Computed values

ωB97X-D3(BJ) predicts that the reactant complex of the gas-phase ligand exchange Ti(N(CH3)2)3Cp + AlH3 → TiH(N(CH3)2)3 + AlH2Cp (in the singlet electronic state) has an Al–C distance (bond formed in the reaction) of 3.73 Å and a Mayer bond order (MBO) of the Al–C bond created during the reaction of 0.00.
r2SCAN with half a core hole gives an O atom (neighbours Ga at 1.90 Å (which has 4 O), Ga at 1.98 Å (4 O), Ga at 2.01 Å (4 O); 1.87 Å from the defect) at an O vacancy (charge +2; the missing O was bonded to 3 Ga; nearest metals Ga at 1.8 Å, Ga at 1.9 Å, Ga at 3.3 Å, Ga at 3.5 Å and Ga at 3.6 Å) in amorphous ternary oxide containing indium and gallium in a mole ratio of 1 to 5 (remark: such values missed their lab check; a learned potential made the glass; includes a lasting rearrangement of the glass) a chemical shift of the O K absorption edge onset vs. the same atom with the defect absent of 0.40 eV and a defect-induced shift of the same atom's O K-edge absorption centroid of -0.35 eV.
DD-r2SCAN gives Va_Ge–P_Ge in alpha-Ge (N↑ − N↓ equivalent to 1 μB at q = 0 and 0 μB at q = -1) (remark: the spin is unsure; depends on the cell's size; such values missed their lab check) a classical (Franck-Condon) emission energy for radiative electron capture at charge 0 of 0.44 eV, a vertical optical ionization energy, electron to the conduction band, initial charge state -1 of 0.60 eV, an Eem for hole capture at q = -1 (vertical, if radiative) of 0.10 eV and a vertical photoionisation energy for hole release from charge state 0 of 0.26 eV.
CCSD(T)//ωB97X-D3(BJ) predicts that the gas-phase protonolysis WO2Cl2 + (CH3)2NNH2 → WO2(CH3N(CH3)NH)Cl + HCl (remark: the same calculation in ωB97M-V missed its lab check on activation energies; its basis overbinds saddles with such heavy atoms, so the barrier is probably too low) has a 298 K activation enthalpy for the singlet channel measured from the separated-reactant asymptote of -0.1 kJ/mol.
RPBE//rev-vdW-DF2 gives Rh(acac)(cod) adsorbed on Rh(111) precovered with 5.1 O per nm² (1.57 nm² cell, acac: acetylacetonate, cod: 1,5-cyclooctadiene) (remark: the same calculation in rev-vdW-DF2 missed its lab check on clean surfaces) an adsorption energy E_ads (negative = bound) of 1.62 eV and a shift in adsorption energy vs. the clean surface (positive if weaker) of 1.11 eV.
ωB97M-V//ωB97X-D3(BJ) predicts that the gas-phase dissociation BMe2(Me-amd)⁻ → BMe2⁻ + Me-amd (Me-amd: N,N'-dimethylacetamidinato) (remark: not checked against measurements; the ion is at best metastable; a dipole-bound anion wouldn't show in this basis) has a dissociation energy D_0 of 4.38 eV.
r2SCAN predicts that Si (P63/mmc) (hexagonal-diamond structure, in shear on (0001) along [2-1-10], other stresses relaxed) has a true shear stress at a shear strain of 21% of 9.62 GPa, a true shear stress at a shear strain of 24.5% of 10.0 GPa, a true shear stress at a shear strain of 28% of 9.98 GPa and a true shear stress at a shear strain of 31.5% of 9.30 GPa.
r2SCAN+rVV10 gives Be-doped wurtzite ZnO with Be on 8.33% of cation sites ((0001) layer, -1% biaxial strain, one quasi-random Zn44Be4O48 structure, lowest polarization-inversion path found with no constraint on the path, 48 formula units) (remark: not checked against measurements) a ferroelectric switching barrier of 67.7 meV per formula unit.
ωB97M-V/C-PCM//B3LYP-D4 gives wet-chemical scission of the hafnium silicate model compound Si(OH)3–OHf(OH)3 at its Si–O linkage by F⁻ in aqueous medium (associative pathway, 3 additional explicit waters, etchant concentration 1 mol/L) (remark: this method missed its lab check; includes the metal's uptake of water; the metal may hold too few waters; forms with a further bridge, which can be much lower, were left out) a G(TS1) − G(separated reactants) for Si–F formation at 25 °C of -40.5 kJ/mol, a relative free energy ΔG of the adduct IM1 at 25 °C (separated reactants taken as zero) of -46.1 kJ/mol, a relative Gibbs energy of TS2 (2 H transfers, 25 °C, separated reactants = 0) of -15.4 kJ/mol, a Gibbs free energy change from the separated reactants to the second intermediate, an adduct, at 25 °C of -50.8 kJ/mol and a Gibbs free energy of TS3 (Si-O bond cleavage) relative to the separated reactants at 25 °C of -30.4 kJ/mol.
PBEsol ΔSCF on r2SCAN+rVV10 geometries gives a Sn atom (bonded to 4 N, and to O of the surface) of intact adsorbed Sn(NMe2)4 on hydroxylated m-HfO2(-111) slab with 2.3 singly coordinated and 2.3 bridge-bonded OH groups per nm² of surface (surface coverage 0.76 nm⁻²) (remark: its lab check passed, but had no case like this; its calibration, in a metal, may not carry over; at best metastable, as a reacted form is lower) a Sn 3d5/2 core ionization energy (relative to the vacuum level of the surface with no adsorbate, calibrated using one experimental peak) of 491.00 eV.
PBEsol on rescaled r2SCAN geometries predicts that P trapped at a vacancy of Ru in Ru2Al3 (I4/mmm) (P next to 4 Ru and 5 Al, one Al atom moved from its own site to a site of Ru, including the vacancy's formation, P taken from PH3 with release of H2, removed Ru referred to the pure element) (remark: not checked against measurements) has a solution energy without ZPE correction of 0.35 eV and an energy of dissolution (r2SCAN ZPVE included) of 0.17 eV.
LAK with a full core hole on r2SCAN geometries gives an O atom (of a hydroxyl; neighbours Ga at 1.89 Å (which has 4 O), In at 2.17 Å (5 O); H at 0.977 Å; 0.98 Å from the defect) at interstitial H (charge +1; as a hydroxyl; nearest metals Ga at 2.5 Å, Ga at 2.7 Å, In at 2.8 Å, Ga at 3.3 Å and Ga at 3.9 Å) in amorphous InGaZnO4 of low density (4.75 g/cm³) (1 eV broadening, energy scale calibrated to ZnO's measured peak) (remark: not checked against measurements; a learned potential made the glass; includes a lasting rearrangement of the glass) an oxygen K-edge photoabsorption cross section at peak 1 of 3 of 1.15 Mb, an O K-edge absorption cross section at the 2nd of 3 peaks of 1.06 Mb and a photoabsorption cross-section σ at the 3rd of 3 O K-edge peaks of 0.41 Mb.
PBEsol gives randomly placed Ti vacancies in Ti5Si3 (P63/mcm) (6.2 per 100 lattice sites, or 10% of the Ti sites, begun with parallel moments) (remark: relaxed without spin) a typical Si–Si nearest-neighbor distance of 2.91 Å, a typical interatomic distance from silicon to the closest titanium atom of 2.53 Å and a typical Ti–Ti nearest-neighbor distance of 3.01 Å.
PBEsol predicts that the band of the O-H stretch of weakly hydrogen-bonded OH bonded to three La (the higher in wavenumber of 2 such; one mode per cell) on hydroxyl-covered (0001) facet of hexagonal-phase La2O3 (10.0 OH/nm²) (slab model with a cell area of 1.2 nm²) (remark: not checked against measurements; one of several forms of this termination; rough, from few k-points) has an IR band intensity per simulation cell (sum over both field directions parallel to the surface) of 420 km/mol.
r2SCAN ΔSCF on r2SCAN+rVV10 geometries predicts that a surface Zr atom (bonded to 6 O, and to O of the adsorbate; 1.3 Å below the adsorbate-free surface's top heavy atom) beside intact adsorbed CF3COOH on bare monoclinic ZrO2(-111) (coverage 0.75 per nm²) (remark: its lab check passed, but had no case like this; its calibration, in a metal, may not carry over; at best metastable, as a reacted form is lower; a bond of the surface opens; less sure for a transition metal in a compound) has a Zr 3d5/2 core ionization energy (relative to the vacuum level of the surface with no adsorbate, calibrated using one experimental peak) of 186.88 eV.
r2SCAN+rVV10 gives polar orthorhombic ZrO2 (space group Pca2_1) with 3.12% of the cations replaced by Al and 3.12% by V (stress-free, single Zr30AlVO64 special quasirandom structure, lowest-barrier path found without constraints for polarization reversal in 32 formula units) a saddle-point volume per cation site of 33.86 Å³ and a calculated Eg (at the transition state) of 2.4 eV.
rev-vdW-DF2 gives the band of the bend of OH bonded to Si (mixed with the Si-O stretch of O bonded to B and Si; Si-O stretch of OH bonded to Si; 2 modes per cell) at the reacting site after the step O-H* + BCl3 → O-BCl2* + HCl on α-cristobalite SiO2(101) surface with 4.9 single silanol groups per nm² (slab model with a cell area of 1.6 nm²) (remark: such values missed their lab check in r2SCAN+rVV10; the product may have lower forms) a mean harmonic wavenumber weighted by IR intensity of 853 cm^-1.
r2SCAN+rVV10 gives a C atom (bonded to H and 2 C, and to Ni of the surface) of adsorbed MgCp2 (with a ligand detached from its metal) on bare, unpassivated (110) NiAl (surface coverage 1.08 nm⁻²) (remark: partly dissociated, with a bond stretched by over 18%) a bonded C–H distance of 1.09 Å, a C-C bond length (min) of 1.43 Å, a C-C bond length (max) of 1.45 Å, a C(adsorbate)-Ni(surface) bond distance of 2.13 Å and a vertical offset Δz from the highest non-H atom of the pre-adsorption surface of 2.1 Å.
HSE06-D3(BJ)//r2SCAN+rVV10 predicts that the reaction NH3(g) + C2H5* → NH2* + C2H6(g) (exchange with a surface group; the molecule's H atom bonds to the surface group's C atom, and the rest of the molecule stays on the surface) at a surface Al atom on otherwise bare AlN(11-20) surface (hydrogen attached to an adjacent nitrogen atom, in-plane cell area 1.07 nm²) (remark: not checked against measurements) has a ΔE_ads of the pre-reaction complex (negative when bound) of -1.78 eV and an E(separated products) − E(separated reactants) of -0.90 eV.
harmonic transition-state theory on r2SCAN+rVV10//rev-vdW-DF2 gives the elementary step AlH(CH3)2* → AlH(CH3)* + CH3* over the Al termination of RuAl(100) in the presence of preadsorbed fluorine (13.0 atoms/nm²) (periodic surface cell of 1.07 square nanometres) (remark: the same calculation in rev-vdW-DF2 missed its lab check on clean surfaces' barriers; a bond is so stretched that an adsorbate may be little more than its pieces; the layer rearranges into a higher form than its reference, and a lower one may exist; the surface itself rearranges; the barrier may be too high, as the path starts above the reactants' lowest state; the saddle has no imaginary mode on a rigid slab; the saddle is mainly another motion than the bond's breaking) a log₁₀(k_−1/s⁻¹), reverse step, per site with θ = 1 for each reacting adsorbate, T = 300 °C of -17.4.
HSE06 predicts that the point defect Mn_Zr in Hf1 O4 Zr1 (P21) (chemically ordered alloy) has a closest manganese–oxygen distance, charge state +3 of 1.85 Å, a Mn displacement from the ideal lattice site, charge state +3 of 0.42 Å, a closest manganese–oxygen distance, charge state +2 of 1.87 Å, a Mn displacement from the ideal lattice site, charge state +2 of 0.42 Å, a closest manganese–oxygen distance, charge state +1 of 1.87 Å and a Mn displacement from the ideal lattice site, charge state +1 of 0.40 Å.
r2SCAN-D4/SMD//B3LYP-D4 with no outer waters predicts that the aqueous conversion of [CuF4(H2O)2]⁻ (octahedral, triplet) to [CuF4(H2O)]⁻ (square pyramidal, singlet) (balanced by liquid water) (remark: not checked against measurements) has a standard free energy change ΔG° at 25 °C of 0.9 kJ/mol.
RPBE on rescaled rev-vdW-DF2 geometries predicts that atomic F on the W(100) surface (1.2 F atoms/nm², most stable site) (remark: the same calculation in rev-vdW-DF2 missed its lab check on pure metals) has an energy of HF(g) → adsorbed F + ½ H2(g), negative if exothermic of -1.61 eV.
HSE06 on r2SCAN+rVV10 geometries predicts that ZrO2:La (Pca2₁, 6.25% cation-site substitution, 1.56% of O sites vacant for charge balance) ((001) layer, +3% biaxial strain, one quasi-random Zr30La2O63 structure, lowest polarization-inversion path found with no constraint on the path, 32 formula units) has a calculated Eg (at the transition state) of 4.9 eV.